Crystal & Symmetry & Functional & E$_{f}$ [eV per atom] \\
\hline
wurtzite boron arsenide & No. 186 & PBEsol+D3(BJ) & 0.0 \\
HfZr2C3 & I4/mmm & PBE & -1.0 \\